First-principles data

Crystal & System & Method & Remark & Result \\
\hline
gaseous pyridine & - & ωB97M-V without VV10//ωB97X-D3(BJ) & - & total dipole moment 2.26 D; rotationally averaged electronic polarisability in the static limit 9.42 Å³ \\
a-SiO$_{2}$ with a surface OH coverage of 4.1 per nm² & WF6 adsorbed on a full inhibitor layer of bis(dimethylamino)dimethylsilane (bound by SiMe2(NMe2)2 + H* → SiC4H12N* + C2H7N; 2.1 per nm²), less one molecule per cell,, supercell area 1.45 nm², p$_{gas}$ = 10 Pa & transition-state theory on HSE06-D3(BJ)//r²SCAN+rVV10 & not checked against measurements; one patch of a glass that a learned potential made; the reference layer relaxed to a lower form; the slab has a lower form; with estimated vibrations & common logarithm of the fraction of sites occupied by the intact molecule at equilibrium at 400 °C, disregarding reactions -8.5 \\